Within r2SCAN, monoclinic (P21/c) HfO2 with Sr on 3.12% of the cation sites, compensating vacancies on 1.56% of the O sites and uncompensated vacancies on 3.12% of the O sites (stress-free, one quasi-random Hf31SrO61 cell) (remark: not checked against measurements) is found to have a min(apc, bpc, cpc) of 5.114 Å, a middle pseudocubic lattice parameter of 5.191 Å and a longest pseudocubic lattice parameter of 5.287 Å.

gadolinium-doped HfO2 in the polar Pca2_1 phase, Gd on 6.25% of cation sites with compensating V_O on 1.56% of O sites (polar-phase (111) in-plane lattice, ε∥ = +2%, this phase in its lowest-energy epitaxial orientation, single quasirandom Hf30Gd2O63 supercell) was studied in PBEsol (remark: not checked against measurements), where its min(apc, bpc, cpc) equals 5.080 Å, its middle pseudocubic lattice parameter equals 5.107 Å and its longest pseudocubic lattice parameter equals 5.288 Å.

Within r2SCAN+rVV10, antipolar o-HfO2 (Pbca) with 6.25% La cation substitution compensated by 1.56% vacancies on the O sublattice (polar-phase (001) in-plane lattice, ε∥ = +3%, this phase in its lowest-energy epitaxial orientation, single quasirandom Hf30La2O63 supercell) (remark: not checked against measurements) is found to have a min(apc, bpc, cpc) of 4.910 Å, a middle pseudocubic lattice parameter of 5.195 Å and a longest pseudocubic lattice parameter of 5.421 Å.

Within HSE06, m-ZrO2 in P21/c co-substituted on the anion sublattice by N (3.12%) and Cl (3.12%) (Zr32O60N2Cl2 supercell, cell shape and volume relaxed to zero stress) (remark: not checked against measurements) is found to have a min(apc, bpc, cpc) of 5.189 Å, a middle pseudocubic lattice parameter of 5.246 Å and a longest pseudocubic lattice parameter of 5.327 Å.

orthorhombic ZrO2 (space group Pbca, antipolar) (0% biaxial strain relative to the polar phase's (101) plane, lowest-energy orientation for this phase) was studied in r2SCAN (remark: not checked against measurements), where its min(apc, bpc, cpc) equals 5.072 Å, its middle pseudocubic lattice parameter equals 5.096 Å and its longest pseudocubic lattice parameter equals 5.265 Å.

(Sr, Nb) co-doped monoclinic ZrO2 (P21/c) with 3.12% Sr and 6.25% Nb on the cation sites (cell and ions relaxed to zero stress, single Zr29Nb2SrO64 SQS cell) was studied in HSE06 (remark: not checked against measurements), where its min(apc, bpc, cpc) equals 5.155 Å, its middle pseudocubic lattice parameter equals 5.204 Å and its longest pseudocubic lattice parameter equals 5.328 Å.

Within r2SCAN+rVV10, gallium-doped ZrO2 in the polar Pca2_1 phase, Ga on 6.25% of cation sites with compensating V_O on 1.56% of O sites (polar-phase (111) in-plane lattice, ε∥ = 0%, this phase in its lowest-energy epitaxial orientation, single quasirandom Zr30Ga2O63 supercell) (remark: not checked against measurements) is found to have a min(apc, bpc, cpc) of 5.050 Å, a middle pseudocubic lattice parameter of 5.071 Å and a longest pseudocubic lattice parameter of 5.264 Å.

Within PBEsol, antipolar orthorhombic (Pbca) HfO2 with N on 1.56% of the anion sites and F on 1.56% of the anion sites (Hf32O62NF supercell, cell shape and volume relaxed to zero stress) (remark: not checked against measurements) is found to have a min(apc, bpc, cpc) of 4.996 Å, a middle pseudocubic lattice parameter of 5.054 Å and a longest pseudocubic lattice parameter of 5.218 Å.

Within r2SCAN, carbon-doped t-Hf0.5Zr0.5O2 (P42/nmc), anion-site dopant fraction 3.12%, compensating oxygen-vacancy fraction 3.12% of O sites (cell and ions relaxed to zero stress, single Hf16Zr16C2O60 SQS cell) (remark: not checked against measurements) is found to have a min(apc, bpc, cpc) of 5.098 Å, a middle pseudocubic lattice parameter of 5.100 Å and a longest pseudocubic lattice parameter of 5.165 Å.

Within LDA, Al,Ta co-doped antipolar orthorhombic Pbca Hf0.5Zr0.5O2 with 6.25% Al and 6.25% Ta on the cation sites (polar-phase (001) in-plane lattice, ε∥ = +2%, this phase in its lowest-energy epitaxial orientation, single quasirandom Hf14Zr14Al2Ta2O64 supercell) (remark: not checked against measurements) is found to have a min(apc, bpc, cpc) of 4.850 Å, a middle pseudocubic lattice parameter of 5.058 Å and a longest pseudocubic lattice parameter of 5.297 Å.

vacancy-compensated antipolar Pbca-ZrO2 (3.12 cation% Y, 3.12 cation% Gd, 1.56% of O sites vacant) (cell and ions relaxed to zero stress, single Zr30YGdO63 SQS cell) was studied in r2SCAN+rVV10 (remark: not checked against measurements), where its min(apc, bpc, cpc) equals 5.050 Å, its middle pseudocubic lattice parameter equals 5.113 Å and its longest pseudocubic lattice parameter equals 5.274 Å.

Within r2SCAN+rVV10, ZrO2:(La,Nb) in the polar Pca2₁ phase, on 6.25% and 6.25% of cation sites respectively (polar-phase (001) in-plane lattice, ε∥ = +2%, this phase in its lowest-energy epitaxial orientation, single quasirandom Zr28La2Nb2O64 supercell) (remark: not checked against measurements) is found to have a min(apc, bpc, cpc) of 5.038 Å, a middle pseudocubic lattice parameter of 5.199 Å and a longest pseudocubic lattice parameter of 5.399 Å.

antipolar o-Hf0.5Zr0.5O2 (Pbca) with 6.25% Mg cation substitution compensated by 3.12% vacancies on the O sublattice (polar-phase (111) in-plane lattice, ε∥ = -2%, this phase in its lowest-energy epitaxial orientation, single quasirandom Hf15Zr15Mg2O62 supercell) was studied in LDA (remark: not checked against measurements), where its min(apc, bpc, cpc) equals 4.928 Å, its middle pseudocubic lattice parameter equals 5.007 Å and its longest pseudocubic lattice parameter equals 5.132 Å.

Sn-doped orthorhombic Pbcn Hf0.5Zr0.5O2 with 6.25% of cation sites doped (polar-phase (001) in-plane lattice, ε∥ = -2%, this phase in its lowest-energy epitaxial orientation, single quasirandom Hf15Zr15Sn2O64 supercell) was studied in r2SCAN (remark: not checked against measurements), where its min(apc, bpc, cpc) equals 4.946 Å, its middle pseudocubic lattice parameter equals 5.170 Å and its longest pseudocubic lattice parameter equals 5.741 Å.

terbium-doped tetragonal HfO2 (space group P42/nmc) with Tb on 18.8% of its cation sites and compensating vacancies on 4.69% of its O sites (cell and ions relaxed to zero stress, single Hf26Tb6O61 SQS cell) was studied in r2SCAN (remark: not checked against measurements; the tetragonal cell is distorted, and is tetragonal only on average; nearer to cubic than to tetragonal), where its min(apc, bpc, cpc) equals 5.136 Å, its middle pseudocubic lattice parameter equals 5.143 Å and its longest pseudocubic lattice parameter equals 5.151 Å.

tetragonal (P42/nmc) Hf0.5Zr0.5O2 with Y on 3.12% of the cation sites and P on 3.12% of the cation sites (stress-free, one quasi-random Hf15Zr15YPO64 cell) was studied in PBEsol (remark: not checked against measurements), where its min(apc, bpc, cpc) equals 5.063 Å, its middle pseudocubic lattice parameter equals 5.069 Å and its longest pseudocubic lattice parameter equals 5.169 Å.